Calculated properties

DFT-PBEsol run on Mn2YBaO6 [P4/mmm] finished: density = 6.400 g/cm3, ⟨dNN⟩ = 2.051 angstrom, cell length a = 3.830 angstrom, c lattice constant = 7.642 angstrom, mean Y-site bond distance (CN = 12) = 2.606 angstrom
MACE-MPA-0 (machine-learned potential) run on BiLuBa2O6 [C2/m] finished: formation enthalpy = -2.6 eV/atom
vdW-DF-C09 run on K3CsS2 [Ibam] (remark: doubtful) finished: harmonic average of the effective mass of holes over crystal directions = 3.958 m_0
DFT-PBEsol run on Ga3InP2Sb2 [Cmm2] finished: B0 = 60 GPa
mTASK run on CsMnF6 [R-3m], on the lattice of CsReF6 (remark: doubtful: the average over energy may be far from the value at the Fermi level itself, and can even change the other way) finished: N(E) within ~0.2 eV of EF = 0.940 states/eV per atom
DFT-r2SCAN run on IrPt5Cu4 [P4/mmm] finished: formation enthalpy = -0.1 eV/atom
MS-PBEl run on Al5PAs3Sb [Imm2], same cell size and shape as Ga5PAs3Sb (remark: doubtful) finished: harmonic average of the effective mass of holes over crystal directions = 0.307 m_0
DFT-r2SCAN run on Au2GeSe3 [Cc] (remark: doubtful: it includes the strain energy of another functional's geometry) finished: formation enthalpy = -0.1 eV/atom
DFT-r2SCAN run on Pd2Ba2SeS3 [Pm] finished: volume = 27 Å³/atom
DFT-HSE06 run on CdPb6S7 [I4/mmm], (001) biaxial strain, ε = +1% finished: calculated minimum vertical band gap = 1.291 eV
DFT-r2SCAN run on Au2PtCd3 [P4/mmm] finished: volume = 18 Å³/atom
DFT-PBEsol run on PdPtCo2 [P4/mmm] finished: lowest zone-centre optic mode frequency (negative when imaginary) = 65.46 1/cm